We ran DFT-PBE on KAu3S2 (#12) (ε_[001] = +2.25%, uniaxial) (remark: doubtful) and found that its hole eff. mass (directional harmonic avg.) is 2.074 m_0.
When bismuth antimonide (#160) is calculated with DFT-r2SCAN, the cell volume per atom is 34.1 Å³ per atom.
We ran DFT-PBEsol on YSc2In2N5 (R3m) and found that its hole eff. mass (directional harmonic avg.) is 0.421 m_0.
When NaLaHf2O6 (#123) (under 3 GPa) is calculated with DFT-PBE (remark: doubtful), the hole eff. mass (directional harmonic avg.) is 1.661 m_0.
When TaN (P63/mmc) (-3% biaxial strain in the (0001) plane) is calculated with DFT-PBEsol (remark: without LO-TO splitting), the highest optical phonon frequency at Γ is 621 cm-1.
When VPF (Cmmm) is calculated with DFT-PBEsol (remark: not the ground state), the N(E) within ~0.2 eV of EF is 0.543 states/eV per atom, the spin polarization near the Fermi level is 60.06 % and the max. atomic spin moment ms is 1.592 μB.
We ran PET-OMat-S (machine-learned potential) on Ti4Si3Ge (P2/m) (-1% biaxial strain in the (001) plane) and found that its strain energy per atom is 1.525 meV per atom and its mean in-plane stress (negative in compression) is -1.661 GPa.
We ran PBE+D3(BJ) on zinc silicon nitride (#187) and found that its cell length a is 3.142 Å, its lattice constant c is 5.388 Å, its crystal density is 4.379 g/cm3 and its mean nearest-neighbour (NN) spacing is 1.814 Å.